Calculated properties

binary-encounter-Bethe (BEB) theory on G0W0 levels//ωB97X-D3(BJ) run on gaseous SBr2, name: sulfur dibromide (remark: not checked against measurements) finished: total electron-impact ionization cross section at 70 eV = 12.2 Å², total electron-impact ionization cross section at 100 eV = 11.4 Å², total electron-impact ionization cross section at 200 eV = 8.44 Å², total electron-impact ionization cross section at 500 eV = 4.69 Å², total electron-impact ionization cross section at 1000 eV = 2.78 Å²
hybrid DFT (HSE06) run on Si, gold–germanium defect pair (Au_Si–Ge_Si), charge 0, spin 3/2, about C3v symmetry, nucleus: Ge with 3 Si at 2.38 Å and 1 Au at 2.52 Å, part of the defect, 2.52 Å from the atom with the most spin (remark: the ground state is unsure; the isotropic part lacks core polarization) finished: principal ⁷³Ge hyperfine value (smallest in size) = -10.3 MHz, principal ⁷³Ge hyperfine value (middle in size) = -10.3 MHz, principal ⁷³Ge hyperfine value (largest in size) = -25.9 MHz
LAK ΔSCF on r2SCAN geometries run on amorphous In-Ga-O with In:Ga = 2:1, O atom (of a hydroxyl; neighbours In at 2.26 Å (which has 6 O), In at 2.32 Å (6 O); H at 0.973 Å; 0.97 Å from the defect) at interstitial H (charge +1; as a hydroxyl; nearest metals In at 2.5 Å, Ga at 2.6 Å, In at 2.6 Å, Ga at 2.8 Å and In at 2.8 Å) (remark: a learned potential made the glass; without the cell's charged background, about 0.2 eV higher per unit of positive charge) finished: core-level O 1s binding-energy shift (relative to its element's mean in the defect-free film) = 1.41 eV
LC-ωPBE-D3(BJ)/SMD//B3LYP-D4 run on Si–O bond cleavage in Si(OH)2F-OH by H2O in the aqueous phase, 3 further explicit waters, in pure water, associative path (remark: this method missed its lab check) finished: Gibbs energy of the reactant complex relative to the separated reactants (25 °C) = 6.7 kJ/mol, Gibbs energy of the first transition state relative to the separated reactants (Si-O forms, 25 °C) = 39.9 kJ/mol, Gibbs energy of the first intermediate relative to the separated reactants (adduct, 25 °C) = 35.9 kJ/mol, Gibbs energy of the second transition state relative to the separated reactants (2 H transfers, 25 °C) = 56.1 kJ/mol, Gibbs energy of the second intermediate relative to the separated reactants (adduct, 25 °C) = 45.2 kJ/mol, Gibbs energy of the third intermediate relative to the separated reactants (adduct, 25 °C) = 32.5 kJ/mol